crystal	system	method	remark	result
non-crystalline In–Ga–Zn oxide with [In]:[Ga]:[Zn] = 3:1:2	In atom (bonded to 5 O and 1 H; to 6 O without the defect; 1.90 Å from the defect) at interstitial H (charge -1; as H on metal; nearest metals Ga at 1.7 Å, In at 1.9 Å, Zn at 2.2 Å, Ga at 3.0 Å and In at 3.4 Å)	DFT-r2SCAN	such values missed their lab check, which had only other elements; a learned potential made the glass; the structure isn't a minimum in HSE06; usually not the lowest form at this charge	¹¹⁵In C_Q 156 MHz; ηQ 0.74
non-crystalline In–Ga–Zn oxide with [In]:[Ga]:[Zn] = 4:2:3	In atom (bonded to 5 O; 3.77 Å from the defect) at interstitial H (charge -1; as a hydroxyl; nearest metals In at 2.6 Å, In at 2.7 Å, In at 3.0 Å, Zn at 3.0 Å and In at 3.2 Å)	DFT-r2SCAN	such values missed their lab check, which had only other elements; a learned potential made the glass; metals trap two of the electrons, and in HSE06 such forms are almost never as stable as charge +1	¹¹⁵In C_Q 122 MHz; ηQ 0.66
glassy In2O3	In atom (bonded to 5 O; 3.75 Å from the defect) at interstitial H (charge -1; as a hydroxyl; nearest metals In at 2.7 Å, In at 2.9 Å, In at 2.9 Å, In at 3.0 Å and In at 3.2 Å)	LAK on r2SCAN geometries	such values missed their lab check, which had only other elements; a learned potential made the glass; the structure isn't a minimum in HSE06; it may ionize in a larger cell; metals trap two of the electrons, and in HSE06 such forms are almost never as stable as charge +1; includes a lasting rearrangement of the glass	¹¹⁵In C_Q -162 MHz
low-density amorphous InGaZnO4 (5.53 g/cm³)	In atom (bonded to 4 O and 1 H; to 5 O without the defect; 1.91 Å from the defect) at an O vacancy holding two H (charge +2; as one H on metal and a hydroxyl; the missing O was bonded to 1 In, 1 Ga and 1 Zn; nearest metals Zn at 1.9 Å, In at 2.1 Å, Ga at 2.7 Å, Zn at 3.4 Å and Zn at 3.4 Å)	HSE06 on r2SCAN geometries	such values missed their lab check, which had only other elements; a learned potential made the glass	¹¹⁵In C_Q 276 MHz
non-crystalline In–Ga–Zn oxide with [In]:[Ga]:[Zn] = 1:2:1	In atom (bonded to 5 O; 3.78 Å from the defect) at an O vacancy holding one H (charge -1; as H on metal; the missing O was bonded to 1 In and 2 Ga; nearest metals In at 1.6 Å, Ga at 1.7 Å, Ga at 2.0 Å, Zn at 3.4 Å and In at 3.8 Å)	LAK on r2SCAN geometries	such values missed their lab check, which had only other elements; a learned potential made the glass; metals trap two of the electrons, and in HSE06 such forms are almost never as stable as charge +1	¹¹⁵In C_Q -245 MHz
amorphous In-Ga-Zn oxide (In:Ga:Zn = 1:1:4)	In atom (bonded to 6 O; 3.82 Å from the defect) at an O vacancy holding one H (charge +1; as H on metal; the missing O was bonded to 1 In and 3 Zn; nearest metals Zn at 1.7 Å, Zn at 1.9 Å, In at 2.2 Å, Zn at 2.5 Å and Ga at 3.6 Å)	LAK on r2SCAN geometries	such values missed their lab check, which had only other elements; a learned potential made the glass	¹¹⁵In C_Q 89 MHz
amorphous In-Ga-Zn oxide (In:Ga:Zn = 4:1:1)	In atom (bonded to 5 O; to 6 O without the defect; 2.15 Å from the defect) at an O vacancy (charge 0; the missing O was bonded to 3 In and 1 Zn; nearest metals Zn at 1.9 Å, In at 2.0 Å, In at 2.1 Å, In at 2.3 Å and In at 3.7 Å)	LAK on r2SCAN geometries	such values missed their lab check, which had only other elements; a learned potential made the glass; it may ionize in a larger cell	¹¹⁵In C_Q 156 MHz
non-crystalline In–Ga–Zn oxide with [In]:[Ga]:[Zn] = 3:1:1	In atom (bonded to 5 O; 2.56 Å from the defect) at interstitial H (charge -1; as H on metal; nearest metals Zn at 1.6 Å, Zn at 1.7 Å, In at 2.6 Å, In at 2.7 Å and In at 3.5 Å)	LAK on r2SCAN geometries	such values missed their lab check, which had only other elements; a learned potential made the glass; usually not the lowest form at this charge; includes a lasting rearrangement of the glass	¹¹⁵In C_Q -313 MHz
non-crystalline In–Ga–Zn oxide with [In]:[Ga]:[Zn] = 2:2:1	In atom (bonded to 6 O; 2.67 Å from the defect) at interstitial H (charge -1; as a hydroxyl; nearest metals Ga at 2.3 Å, In at 2.6 Å, In at 2.7 Å, Ga at 2.7 Å and In at 2.9 Å)	LAK on r2SCAN geometries	such values missed their lab check, which had only other elements; a learned potential made the glass; the structure isn't a minimum in HSE06; metals trap two of the electrons, and in HSE06 such forms are almost never as stable as charge +1	¹¹⁵In C_Q 268 MHz
a-In-Ga-O (cation ratio In:Ga = 3:1)	In atom (bonded to 6 O at 2.06 to 2.28 Å), quenched sample no. 2, free of defects	r2SCAN with semicore states	such values missed their lab check, which had only other elements; a learned potential made the glass; the sign means little, as η is near 1	¹¹⁵In C_Q -243 MHz
amorphous In-Ga-Zn oxide (In:Ga:Zn = 10:1:1)	In atom (bonded to 6 O at 2.09 to 2.30 Å), defect-free, quenched sample 3	HSE06 on r2SCAN geometries	such values missed their lab check, which had only other elements; a learned potential made the glass	¹¹⁵In C_Q 198 MHz
non-crystalline In–Ga–Zn oxide with [In]:[Ga]:[Zn] = 2:1:1	In atom (bonded to 6 O; to 5 O without the defect; 2.56 Å from the defect) at an O vacancy holding two H (charge +2; as one H on metal and a hydroxyl; the missing O was bonded to 1 In, 1 Ga and 1 Zn; nearest metals Ga at 1.8 Å, Zn at 2.1 Å, In at 2.1 Å, Ga at 3.0 Å and Zn at 3.6 Å)	HSE06 on r2SCAN geometries	such values missed their lab check, which had only other elements; a learned potential made the glass; includes a lasting rearrangement of the glass	¹¹⁵In C_Q 177 MHz
non-crystalline In–Ga–Zn oxide with [In]:[Ga]:[Zn] = 1:1:2	In atom (bonded to 5 O at 2.06 to 2.29 Å), quenched sample no. 3, free of defects	r2SCAN with semicore states	such values missed their lab check, which had only other elements; a learned potential made the glass	¹¹⁵In C_Q -316 MHz
a-In-Zn-O (cation ratio In:Zn = 1:1)	In atom (bonded to 5 O; 3.98 Å from the defect) at interstitial H (charge +1; as a hydroxyl; nearest metals Zn at 2.2 Å, Zn at 2.3 Å, In at 2.4 Å, Zn at 2.8 Å and In at 2.9 Å)	DFT-r2SCAN	such values missed their lab check, which had only other elements; a learned potential made the glass	¹¹⁵In C_Q -299 MHz; ηQ 0.30
non-crystalline In–Ga–Zn oxide with [In]:[Ga]:[Zn] = 5:1:6	In atom (bonded to 5 O; 3.66 Å from the defect) at an O vacancy (charge +2; the missing O was bonded to 2 In and 2 Zn; nearest metals In at 2.5 Å, Zn at 2.6 Å, Zn at 2.6 Å, Zn at 2.6 Å and In at 2.7 Å)	DFT-r2SCAN	such values missed their lab check, which had only other elements; a learned potential made the glass	¹¹⁵In C_Q 150 MHz; ηQ 0.42
non-crystalline In–Ga–Zn oxide with [In]:[Ga]:[Zn] = 3:2:1	In atom (bonded to 5 O; 3.80 Å from the defect) at interstitial H (charge +1; as a hydroxyl; nearest metals Ga at 2.4 Å, Zn at 2.5 Å, Ga at 3.1 Å, In at 3.2 Å and Zn at 3.7 Å)	HSE06 on r2SCAN geometries	such values missed their lab check, which had only other elements; a learned potential made the glass	¹¹⁵In C_Q 245 MHz
non-crystalline In–Ga–Zn oxide with [In]:[Ga]:[Zn] = 2:1:2	In atom (with a share of the trapped electrons; neighbours O at 2.19, 2.29, 2.36 and 2.45 Å; nearest metal Zn at 2.55 Å; 2.69 Å from the defect) at interstitial H (charge -1; as a hydroxyl; nearest metals Zn at 2.5 Å, In at 2.7 Å, Ga at 2.7 Å, Ga at 2.9 Å and Ga at 3.0 Å)	HSE06 on r2SCAN geometries	such values missed their lab check, which had only other elements; a learned potential made the glass; it may ionize in a larger cell; metals trap two of the electrons, and in HSE06 such forms are almost never as stable as charge +1; includes a lasting rearrangement of the glass	¹¹⁵In C_Q -309 MHz; ηQ 0.36